CaMgSe2 (space group P4/mmm) / hybrid DFT (HSE06) (remark: doubtful: it includes the strain energy of another functional's geometry) / ΔE_mix vs. Fm-3m MgSe and Fm-3m CaSe 70.21 meV per atom